Calculated properties

- KNa2Sn2Cl7 (Imm2): r2SCAN+rVV10 K 3p electron count per atom (filled states) 6.0, mean energy of the filled potassium 3p states measured from the valence band edge -14.12 eV, Sn 5s electron count per atom (filled states) 1.9, mean energy of the filled tin 5s states measured from the valence band edge -5.29 eV, Sn 5p electron count per atom (filled states) 1.4, Cl 3p electron count per atom (filled states) 5.6
- triclinic C10H16N4O8P2 (P-1, triclinic): r2SCAN+rVV10 C 2p electron count per atom (filled states) 2.6, mean energy of the filled carbon 2p states measured from the valence band edge -5.59 eV, H 1s electron count per atom (filled states) 0.5, mean energy of the filled hydrogen 1s states measured from the valence band edge -7.51 eV, P 3p electron count per atom (filled states) 1.1, mean energy of the filled phosphorus 3p states measured from the valence band edge -6.51 eV
- tetragonal V5Cr4Ir (P4/mmm, tetragonal): r2SCAN meta-GGA V 3d electron count per atom (filled states) 3.9, occupied V 3d band centre relative to EF -1.85 eV, Cr 3d electron count per atom (filled states) 5.2, occupied Cr 3d band centre relative to EF -1.72 eV, Ir 5d electron count per atom (filled states) 7.9, occupied Ir 5d band centre relative to EF -4.15 eV
- tetragonal Ru2TaIn (P4/mmm, tetragonal): r2SCAN meta-GGA Ru 4d electron count per atom (filled states) 7.4, occupied Ru 4d band centre relative to EF -3.14 eV, Ta 5d electron count per atom (filled states) 3.6, occupied Ta 5d band centre relative to EF -3.93 eV, In 5s electron count per atom (filled states) 1.0, occupied In 5s band centre relative to EF -7.38 eV
- Ti2Pd2GaBi (I-42d): r2SCAN meta-GGA Ti 3d electron count per atom (filled states) 2.8, mean energy of the filled titanium 3d states measured from the valence band edge -1.60 eV, Pd 4d electron count per atom (filled states) 9.2, mean energy of the filled palladium 4d states measured from the valence band edge -4.02 eV, Ga 4s electron count per atom (filled states) 1.3, mean energy of the filled gallium 4s states measured from the valence band edge -6.28 eV
- La5Sn2 (C2/c): r2SCAN meta-GGA Sn 5p electron count per atom (filled states) 2.8, occupied Sn 5p band centre relative to EF -1.85 eV
- orthorhombic La3Ga3Ge2 (Cmcm, orthorhombic): r2SCAN meta-GGA Ga 4p electron count per atom (filled states) 2.1, occupied Ga 4p band centre relative to EF -2.68 eV, Ge 4s electron count per atom (filled states) 1.2, occupied Ge 4s band centre relative to EF -8.88 eV, Ge 4p electron count per atom (filled states) 2.8, occupied Ge 4p band centre relative to EF -2.84 eV
- orthorhombic Sc5MgAg6 (Immm, orthorhombic): r2SCAN meta-GGA Sc 3d electron count per atom (filled states) 1.9, occupied Sc 3d band centre relative to EF -1.76 eV, Ag 4d electron count per atom (filled states) 9.7, occupied Ag 4d band centre relative to EF -5.35 eV
- tetragonal Sr2Ir4Ge3Sb (P-4m2, tetragonal): r2SCAN meta-GGA Ir 5d electron count per atom (filled states) 8.2, occupied Ir 5d band centre relative to EF -2.94 eV, Ge 4s electron count per atom (filled states) 1.5, occupied Ge 4s band centre relative to EF -9.36 eV, Ge 4p electron count per atom (filled states) 2.9, occupied Ge 4p band centre relative to EF -3.96 eV
- tetragonal Y2Pt3GaGe4 (P-4m2, tetragonal): r2SCAN meta-GGA Y 4d electron count per atom (filled states) 2.0, occupied Y 4d band centre relative to EF -2.94 eV, Pt 5d electron count per atom (filled states) 9.0, occupied Pt 5d band centre relative to EF -4.14 eV, Ga 4s electron count per atom (filled states) 1.0, occupied Ga 4s band centre relative to EF -7.79 eV
- monoclinic CsZnCrTe3 (P21/m, monoclinic): r2SCAN+rVV10 Te 5s electron count per atom (filled states) 1.8, mean energy of the filled tellurium 5s states measured from the valence band edge -11.17 eV, Te 5p electron count per atom (filled states) 4.8, mean energy of the filled tellurium 5p states measured from the valence band edge -2.55 eV
- Ca4Pd2Cu (Cm): r2SCAN meta-GGA Pd 4d electron count per atom (filled states) 9.7, occupied Pd 4d band centre relative to EF -2.93 eV, Cu 3d electron count per atom (filled states) 9.9, occupied Cu 3d band centre relative to EF -2.86 eV
- triclinic Mn2RuIr6 (P-1, triclinic): r2SCAN meta-GGA Mn 3d electron count per atom (filled states) 5.6, occupied Mn 3d band centre relative to EF -2.99 eV, Ru 4d electron count per atom (filled states) 7.2, occupied Ru 4d band centre relative to EF -3.24 eV, Ir 5d electron count per atom (filled states) 7.9, occupied Ir 5d band centre relative to EF -3.86 eV
- orthorhombic SrLaPtAu (Amm2, orthorhombic): r2SCAN meta-GGA La 5d electron count per atom (filled states) 2.2, occupied La 5d band centre relative to EF -2.50 eV, La 4f electron count per atom (filled states) 0.2, occupied La 4f band centre relative to EF -2.32 eV, Pt 5d electron count per atom (filled states) 9.2, occupied Pt 5d band centre relative to EF -3.04 eV
- orthorhombic C16H18O2 (Fdd2, orthorhombic): r2SCAN+rVV10 C 2p electron count per atom (filled states) 2.9, mean energy of the filled carbon 2p states measured from the valence band edge -4.99 eV, H 1s electron count per atom (filled states) 0.7, mean energy of the filled hydrogen 1s states measured from the valence band edge -5.51 eV, O 2p electron count per atom (filled states) 4.2, mean energy of the filled oxygen 2p states measured from the valence band edge -4.63 eV
- monoclinic Pd8GaSi2 (C2/m, monoclinic): r2SCAN meta-GGA Pd 4d electron count per atom (filled states) 9.3, occupied Pd 4d band centre relative to EF -3.14 eV, Ga 4s electron count per atom (filled states) 1.2, occupied Ga 4s band centre relative to EF -6.98 eV, Ga 4p electron count per atom (filled states) 2.1, occupied Ga 4p band centre relative to EF -3.39 eV
- orthorhombic ScRhPdCu (Pmmm, orthorhombic): r2SCAN meta-GGA Cu 3d electron count per atom (filled states) 9.7, occupied Cu 3d band centre relative to EF -2.46 eV
- monoclinic Tl3Bi2SbTe6 (C2/m, monoclinic): r2SCAN+rVV10 Tl 6s electron count per atom (filled states) 1.9, mean energy of the filled thallium 6s states measured from the valence band edge -5.22 eV, Tl 6p electron count per atom (filled states) 1.2, Bi 6s electron count per atom (filled states) 2.0, mean energy of the filled bismuth 6s states measured from the valence band edge -11.04 eV, Bi 6p electron count per atom (filled states) 2.6
- tetragonal K4Cu3F10 (I4/mmm, tetragonal): r2SCAN+U K 3p electron count per atom (filled states) 6.0, mean energy of the filled potassium 3p states measured from the valence band edge -11.69 eV, Cu 3d electron count per atom (filled states) 9.1, mean energy of the filled copper 3d states measured from the valence band edge -3.78 eV, F 2p electron count per atom (filled states) 5.8, mean energy of the filled fluorine 2p states measured from the valence band edge -3.48 eV
- monoclinic Ba6RhAs2Cl3 (C2/m, monoclinic): r2SCAN+rVV10 As 4p electron count per atom (filled states) 5.0, mean energy of the filled arsenic 4p states measured from the valence band edge -0.40 eV, Cl 3p electron count per atom (filled states) 5.8, mean energy of the filled chlorine 3p states measured from the valence band edge -4.59 eV
- monoclinic Zr2Al3Si2 (C2/m, monoclinic): r2SCAN meta-GGA Zr 4d electron count per atom (filled states) 3.4, occupied Zr 4d band centre relative to EF -2.83 eV, Al 3p electron count per atom (filled states) 2.1, occupied Al 3p band centre relative to EF -4.64 eV, Si 3p electron count per atom (filled states) 2.9, occupied Si 3p band centre relative to EF -4.56 eV
- Nb9O21(AsO4) (C2): r2SCAN meta-GGA O 2p electron count per atom (filled states) 4.8, mean energy of the filled oxygen 2p states measured from the valence band edge -2.35 eV
- SrGaUO5 (C2/c): r2SCAN+U Ga 4s electron count per atom (filled states) 0.5, mean energy of the filled gallium 4s states measured from the valence band edge -6.64 eV, Ga 4p electron count per atom (filled states) 0.8, mean energy of the filled gallium 4p states measured from the valence band edge -4.02 eV, U 6d electron count per atom (filled states) 1.6, mean energy of the filled uranium 6d states measured from the valence band edge -3.95 eV
- Ba4Mn3AmO12 (R-3m): r2SCAN+U Ba 5p electron count per atom (filled states) 5.9, mean energy of the filled barium 5p states measured from the valence band edge -11.39 eV, Mn 3d electron count per atom (filled states) 4.8, mean energy of the filled manganese 3d states measured from the valence band edge -4.22 eV, Am 6d electron count per atom (filled states) 1.6, mean energy of the filled americium 6d states measured from the valence band edge -3.58 eV